First-principles data

PtMn [R-3m] by PBEsol (remark: not the ground state) => density 14.38 g/cm3, average nearest-neighbor distance 2.666 Å, length of lattice vector a 2.807 Å, lattice constant c 12.70 Å, shortest Pt nearest-neighbor distance 2.666 Å
Os2P3C [Pmn21], at 8 GPa by PBE => density 9.907 g/cm3, average nearest-neighbor distance 2.115 Å, mean P-site bond distance (CN = 3) 2.168 Å
SiO2 [P2_13, cubic] by LDA => density 2.307 g/cm3, average nearest-neighbor distance 1.614 Å; vs experimental value: SiO2 (amorphous, fused quartz): density = 2200 kg/m³ (298 K)
Sb2CS [R3m, rhombohedral] by PBEsol => density 5.912 g/cm3, average nearest-neighbor distance 2.320 Å, length of lattice vector a 3.470 Å, lattice constant c 23.24 Å, mean distance between the Sb site and its first-shell neighbors 2.244 Å
Mg5SnO6 [C2/m] by PBE => density 4.276 g/cm3, average nearest-neighbor distance 2.133 Å, length of lattice vector a 16.43 Å, lattice constant b 3.086 Å, lattice constant c 5.459 Å, angle β between the conventional lattice vectors a and c 109.3 °
PdMn2SSe2 [P3m1, trigonal] by PBEsol => density 6.585 g/cm3, average nearest-neighbor distance 2.503 Å, length of lattice vector a 3.669 Å, lattice constant c 8.790 Å, mean Pd-site bond distance (CN = 3) 2.477 Å
GaB2P3 [P3m1, trigonal] by r2SCAN => density 3.576 g/cm3, average nearest-neighbor distance 2.050 Å, length of lattice vector a 3.389 Å, lattice constant c 17.21 Å
Cu2Cr2PAs [P4mm] by PBEsol => density 7.322 g/cm3, average nearest-neighbor distance 2.373 Å, length of lattice vector a 3.470 Å, lattice constant c 6.347 Å, mean distance between the Cr site and its first-shell neighbors 2.710 Å
ZrS2 [I41/amd] by PBEsol => density 3.740 g/cm3, average nearest-neighbor distance 2.527 Å, length of lattice vector a 5.045 Å, lattice constant c 10.84 Å, shortest Zr nearest-neighbor distance 2.527 Å; vs experimental value: ZrS2 (hexagonal, P-3m1): density = 3.82 g/cm³ (theoretical density)
NaRbSn2I6 [P4/mmm] by PBE => density 3.752 g/cm3, average nearest-neighbor distance 3.376 Å, length of lattice vector a 6.257 Å, lattice constant c 12.52 Å, mean Na-site bond distance (CN = 12) 4.370 Å
In3GaZn2O8 [Cm, monoclinic] by PBE => density 6.252 g/cm3, average nearest-neighbor distance 2.026 Å, length of lattice vector a 17.73 Å, lattice constant b 3.416 Å, lattice constant c 5.937 Å, angle β between the conventional lattice vectors a and c 96.24 °
O3-NaVS2 [R-3m] by PBEsol (remark: not the ground state) => density 3.280 g/cm3, average nearest-neighbor distance 2.520 Å, length of lattice vector a 3.526 Å, lattice constant c 19.48 Å, mean V-site bond distance (CN = 6) 2.426 Å; vs experimental value: a = 3.57, c = 19.65 Å (α-NaFeO2 type, hexagonal axes)